DFT results

Formula & Case & Theory & Remark & Result \\
\hline
wurtzite AlN with Gd on 8.33% of the cation sites & (0001) film at +2% biaxial strain, one quasi-random Al44Gd4N48 cell & r2SCAN+rVV10 & not checked against measurements & longitudinal sound speed along c at open circuit 9.31 km/s \\
Cu(C₂H₅)_ads on copper (111) & - & optB88-vdW//rev-vdW-DF2 & the same calculation in rev-vdW-DF2 missed its lab check & formation energy (against Cu(s), CH4(g) and H2(g)) 2.01 eV \\